Simulation summary

Ti3ON3 [I-43m] was studied in r2SCAN meta-GGA, where its real permittivity ε′ at 633 nm equals 7.4 and its imaginary relative permittivity (2nk) at 633 nm equals 1.8.